Q: What does r2SCAN+rVV10//rev-vdW-DF2 give for CH3CHI(ads) on Ir(111) precovered with cyclopentadienyl (Cp) groups at 1.9 per nm² (lateral cell area: 1.61 nm²) (remark: the same calculation in rev-vdW-DF2 missed its lab check on clean surfaces; the layer has a lower arrangement that the search missed)?
A: The formation energy (gas-phase references: CH4, HI, H2) is 0.53 eV.

Task: estimate the optB88-vdW//rev-vdW-DF2 result for CH3CNCH(CH2)CH2 adsorbed on the Al-terminated NiAl(100) surface (remark: the same calculation in rev-vdW-DF2 missed its lab check).
Answer: formation energy (gas-phase references: CH4, NH3, H2) 2.83 eV

Task: estimate the r2SCAN+rVV10//rev-vdW-DF2 result for the Al(CH3CH(CH2)CH3)F surface species on Ni2Al3(10-11) cut so that Al forms the outermost layer (remark: the same calculation in rev-vdW-DF2 missed its lab check).
Answer: formation energy taking Al(s), CH4(g), HF(g) and H2(g) as the reference states 0.06 eV

Task: estimate the rev-vdW-DF2 result for Ru(cyclo[CH2CHCHCHCHCH]) adsorbed on Ru(0001) precovered with 3.9 CO per nm² (lateral cell area: 1.02 nm²) (remark: this method missed its lab check on clean surfaces).
Answer: formation energy E_f with respect to solid ruthenium and gaseous CH4 and H2 5.75 eV